First-principles data

Compound	Symmetry	Case	Method	Remark	Result
rhombohedral Mg3N2	R-3c, no. 167	-	GGA-PBEsol	-	mean atomic volume 12.0 Å^3/atom
trigonal Ca2BaP2	P-3m1, no. 164	-	PET-MAD-S 1.6+D3(BJ) (machine-learned potential)	-	mean atomic volume 30.3 Å^3/atom
V2Al	Cmcm	-	r2SCAN+D3(BJ)-ATM	-	heat of formation -0.20 eV atom⁻¹
monoclinic Pt2Ta2HfS10	C2/m, no. 12	-1.5% biaxial strain parallel to (100)	rVV10	without LO-TO splitting	highest phonon wavenumber at q = 0 (without LO–TO splitting) 359 1/cm